| Crystal | Space group | Functional | Magnetization [T] | Spin polarization ratio at the Fermi level [%] |
|---|---|---|---|---|
| TiCoNi2 | I4/mmm | r2SCAN | 0.39 | -14 |